DFT results

Task: estimate the PBEsol result for RbKOsO2F4 (Cm) (12 GPa).
Answer: atomic volume 12.6 Å³/atom

Task: estimate the GFN1-xTB (tight binding) result for Si3GeC4 (Cm) (ordering with Cm symmetry, 42% of pairs unlike).
Answer: atomic volume 11.5 Å³/atom

Q: What does PET-OMat-S (machine-learned potential) give for PrCoSi (P4/nmm) (remark: doubtful: it relaxed to a cell whose proportions differ from the given one's by over 8%)?
A: The atomic volume is 19.5 Å³/atom.

Q: What does PBEsol give for TiCr2Ag9 (P4/mmm)?
A: The atomic volume is 16.6 Å³/atom.